Computed values

DFT (PBEsol) run on Pd9CuSn2 (P4/mmm) finished: density of states within about 0.4 eV of the Fermi level = 0.800 states/eV per atom
r2SCAN meta-GGA run on Ta4FeP (P4/mcc), -1.2% (001) biaxial strain finished: density of states within about 0.4 eV of the Fermi level = 0.730 states/eV per atom, energy relative to the unstrained cell = 6.399 meV/atom, mean in-plane stress, positive in tension = -5.513 GPa
HSE06 hybrid DFT run on LaPdPtGe2 (F222), I-4m2 order finished: density of states within about 0.4 eV of the Fermi level = 0.458 states/eV per atom
r2SCAN meta-GGA run on ZrTa3Pt2Ge4 (P1), P1 order with 44% unlike pairs finished: density of states within about 0.4 eV of the Fermi level = 0.354 states/eV per atom, energy relative to the Cm order = -2.986 meV/atom
r2SCAN meta-GGA run on TlCuO (P2_1/m) finished: density of states within about 0.4 eV of the Fermi level = 0.135 states/eV per atom
rev-vdW-DF2 run on Hf2ZrTiSe8 (P2), -1.6% (100) biaxial strain finished: density of states within about 0.4 eV of the Fermi level = 0.237 states/eV per atom, energy relative to the unstrained cell = 5.190 meV/atom, mean in-plane stress, positive in tension = -2.037 GPa
DFT-LDA run on Sn3GeC10 (R3m) finished: density of states within about 0.4 eV of the Fermi level = 0.087 states/eV per atom
r2SCAN meta-GGA run on ScCrO4 (I4_1/amd), AFM, alternating (001) planes finished: density of states within about 0.4 eV of the Fermi level = 0.343 states/eV per atom, largest spin moment on one atom = 0.967 μB, energy relative to the ferromagnetic start = 34.24 meV per Cr atom
TASK run on C6H8N8S8 (C2/m), at 3 GPa finished: density of states within about 0.4 eV of the Fermi level = 0.118 states/eV per atom
DFT (PBEsol) run on Ru2Co11NiZn2 (I4/mmm) finished: density of states within about 0.4 eV of the Fermi level = 1.552 states/eV per atom, spin polarisation near the Fermi level = -26.34 %, largest spin moment on one atom = 1.467 μB
EV93 run on PtTi (Pnma) finished: density of states within about 0.4 eV of the Fermi level = 0.857 states/eV per atom
DFT-LDA run on Mn3Pt12Cu (P4/mmm) finished: density of states within about 0.4 eV of the Fermi level = 0.925 states/eV per atom, spin polarisation near the Fermi level = 20.92 %, largest spin moment on one atom = 3.796 μB
rVV10 run on CaCrCoC2 (I-4m2), spins 120° spiral finished: density of states within about 0.4 eV of the Fermi level = 0.726 states/eV per atom, energy relative to the parallel start = 3.916 meV per Cr atom
DFT (PBEsol) run on Y2V2O7 (Fd-3m), +2.25% biaxial strain in the (111) plane, other dimensions held finished: density of states within about 0.4 eV of the Fermi level = 0.481 states/eV per atom, spin polarisation near the Fermi level = 98.42 %, largest spin moment on one atom = 0.864 μB, energy relative to the unstrained cell = 15.17 meV/atom, mean in-plane stress, positive in tension = 9.377 GPa
r²SCAN+rVV10 run on ReWCr10 (P-1), +2% (001) biaxial strain finished: density of states within about 0.4 eV of the Fermi level = 0.775 states/eV per atom, energy relative to the unstrained cell = 15.44 meV/atom, mean in-plane stress, positive in tension = 9.970 GPa
WC run on CuPbF6 (P-3) (remark: doubtful) finished: density of states within about 0.4 eV of the Fermi level = 0.224 states/eV per atom, spin polarisation near the Fermi level = -44.83 %, largest spin moment on one atom = 0.623 μB
TASK run on PuIn2 (Cmmm), +1.5% biaxial strain in the (100) plane (remark: not the ground state) finished: density of states within about 0.4 eV of the Fermi level = 1.445 states/eV per atom, largest spin moment on one atom = 5.625 μB
r2SCAN meta-GGA run on Hf9Cd3CN2 (P-3m1), on the lattice of Ti9Cd3CN2 finished: density of states within about 0.4 eV of the Fermi level = 0.406 states/eV per atom
DFT (PBEsol) run on Y8AsPS4 (Amm2) finished: density of states within about 0.4 eV of the Fermi level = 0.569 states/eV per atom
r2SCAN meta-GGA run on Co5Ga6 (Immm), +2% uniaxial strain along [100] (remark: doubtful: the average over energy may be far from the value at the Fermi level itself, and can even change the other way) finished: density of states within about 0.4 eV of the Fermi level = 0.472 states/eV per atom
DFT (PBEsol) run on HfCoSi (Pnma), +2% (010) biaxial strain finished: density of states within about 0.4 eV of the Fermi level = 0.697 states/eV per atom, energy relative to the unstrained cell = 10.45 meV/atom, mean in-plane stress, positive in tension = 5.834 GPa
PBEsol+D3 run on Ag4Ba2SrCaBi4 (C2/m) finished: density of states within about 0.4 eV of the Fermi level = 0.104 states/eV per atom
SCAN+rVV10 run on MnPd4 (P-1) finished: density of states within about 0.4 eV of the Fermi level = 0.987 states/eV per atom, largest spin moment on one atom = 4.180 μB
DFT (PBEsol) run on PtMn (P4/mmm), under uniaxial strain of +2.25% in the [100] direction (remark: doubtful: the run may have ended in a false, metastable or unconverged electronic or spin state) finished: density of states within about 0.4 eV of the Fermi level = 0.613 states/eV per atom, largest spin moment on one atom = 3.555 μB; vs experiment: unstrained PtMn (P4/mmm): ordered moment = 4.3 μB (for Mn, neutron diffraction)